Simulation summary

| compound | system | functional | remark | result |
|---|---|---|---|---|
| hydroxylated hexagonal La2O3(0001), with 10.0 OH per nm² | O atom (in C2H6AlO; bonded to H and Al, and to La of the surface; accepting 2 H bonds from O) of the adsorbed product of the step O-AlEt2* + H2O → O-AlEt(OH)* + C2H6 (earlier: AlEt3 monomer binds at O-H and loses Et as C2H6), coverage 0.83 per nm² | r2SCAN on r2SCAN+rVV10 geometries | one of several forms of this termination; the surface is metastable, as it has a lower form; the product may have lower forms; a little less sure, as it converged slowly | final-state partial charge on O from Bader analysis, including the charge of the core hole -0.84 e; Bader electrons gained by the adsorbate upon core-hole creation (overestimates the charge transfer) 0.15 |
| the aqueous cleavage of the Ge-O bond of Ge(SiH3)3-OH (a cluster model of SiGe) by H2O2 (keeping its O-O bond) | 3 further explicit waters, etchant at 1 mol/L, direct path with no adduct | r2SCAN-D4/SMD//B3LYP-D4 | this method missed its lab check | maximum Gibbs energy rise from the reactants or any minimum to a later transition state at 25 °C 82.7 kJ/mol; log₁₀(k_TST/s⁻¹) per bond (25 °C, [etchant] = 1 M) -1.7 |
| cobalt interstitial in amorphous Ta2O5 | charge state +2, averaged over cells | DD-PBE0 on r2SCAN geometries | not checked against measurements; a learned potential made the glass | diffusion barrier for 10 Å of travel starting at the global-minimum site 1.49 eV |
| amorphous In-Ga-Zn oxide (In:Ga:Zn = 1:4:1) | In atom (bonded to 5 O; 2.84 Å from the defect) at interstitial H (charge -1; as H on metal; nearest metals In at 1.8 Å, Ga at 2.2 Å, Ga at 2.5 Å, Ga at 2.7 Å and In at 2.8 Å) | r2SCAN | not checked against measurements; a learned potential made the glass; usually not the lowest form at this charge; includes a lasting rearrangement of the glass; without the cell's charged background, about 0.2 eV higher per unit of positive charge; with the core hole its sign may differ | initial-state ΔBE(In 1s) vs. the In mean in the defect-free film 0.14 eV; change in the atom's initial-state In 1s binding energy on introducing the defect 0.01 eV |
| p(2×2)-O on Ru(0001) at a quarter monolayer in hcp hollows | band of the antisymmetric deformation of CH3 bonded to three Ru (the lower in wavenumber of 2 such; one mode per cell) at the reacting site after the step AlMe3 → AlMe2* + Me*, cell area 1.0 nm² | r2SCAN+rVV10 | not checked against measurements; the product may have lower forms | out-of-plane IR intensity per cell 0.0 km/mol |
| amorphous oxide of In and Zn in the atomic ratio 1:5 | O atom (neighbours Zn at 2.02 Å (which has 3 O), Zn at 2.05 Å (4 O), Zn at 2.08 Å (4 O), Zn at 2.11 Å (4 O), Zn at 2.17 Å (4 O); 2.75 Å from the defect) at an O vacancy (charge 0; the missing O was bonded to 4 Zn; nearest metals Zn at 1.7 Å, Zn at 1.8 Å, Zn at 1.9 Å, Zn at 2.1 Å and Zn at 3.2 Å) | r2SCAN ΔSCF | not checked against measurements; a learned potential made the glass; it may ionize in a larger cell | ΔBE(O 1s) relative to the O mean in the defect-free film 0.15 eV |
| amorphous multicomponent oxide with In, Ga and Zn cations in a mole ratio of 2:1:2 | Ga atom (bonded to 4 O; 3.74 Å from the defect) at an O vacancy holding one H (charge +1; as H on metal; the missing O was bonded to 2 In and 1 Zn; nearest metals In at 2.1 Å, Zn at 2.5 Å, Zn at 2.6 Å, In at 2.7 Å and Zn at 3.2 Å) | r2SCAN | such values missed their lab check; a learned potential made the glass | ⁷¹Ga quadrupolar coupling constant C_Q 10.2 MHz; quadrupole asymmetry parameter η 0.84 |
| Si DB (N_3 back-bonds) with added F near the Si3N4/GaN(1-100) interface | depth in a-Si3N4 = 5.0 Å, relative to interface 2 | HISS | one site in one model; the site was built around H, so may be tight; a lower structure may be missing; not checked against measurements | passivation reaction energy relative to F2 molecules, with the Fermi level at GaN midgap (negative if exothermic) -3.89 eV; ΔEr of passivation by HF releasing 1/2 H2 (ΔEr < 0 exothermic), EF = midgap of GaN -0.85 eV |